- InGaZnO$_4$ quenched into the amorphous state at 270 K ps⁻¹, In atom (bonded to 6 O; 2.65 Å from the defect) at interstitial H (charge -1; as a hydroxyl; nearest metals Ga at 2.2 Å, In at 2.6 Å, In at 2.6 Å, Zn at 2.9 Å and In at 3.4 Å): HSE06 on r2SCAN geometries (remark: such values missed their lab check, which had only other elements; a learned potential made the glass; it may ionize in a larger cell; metals trap two of the electrons, and in HSE06 such forms are almost never as stable as charge +1) C_Q (e²qQ/h) of ¹¹⁵In 176 MHz